Calculated properties

At the PBEsol on r2SCAN+rVV10 geometries level, anatase TiO2:Al (4 Al replacing Ti, 2 O vacancies, 12-formula-unit cell) (lowest arrangement found, stress-free, space group C2/c, the ideal anatase cell's axes a ≤ b) (remark: not checked against measurements) shows an average Born effective charge of Ti along the a axis of 4.96 e, a mean Born charge of titanium in the b direction of 4.91 e, a Born effective charge along c averaged over all Ti ions of 5.19 e, an average Born effective charge of Al along the a axis of 3.68 e, a mean Born charge of aluminum in the b direction of 2.80 e and a Born effective charge along c averaged over all Al ions of 3.31 e.
According to PBEsol on r2SCAN+rVV10 geometries, anatase TiO2 co-doped with 1 Ba on Ti and 2 F on O sites per 16 formula units (lowest arrangement found, stress-free, space group P-4m2, the ideal anatase cell's axes a ≤ b) (remark: not checked against measurements) has an average Born effective charge of Ti along the a axis of 6.30 e, a mean Born charge of titanium in the b direction of 6.30 e, a Born effective charge along c averaged over all Ti ions of 5.61 e, an average Born effective charge of Ba along the a axis of 2.70 e, a mean Born charge of barium in the b direction of 2.70 e and a Born effective charge along c averaged over all Ba ions of 3.21 e.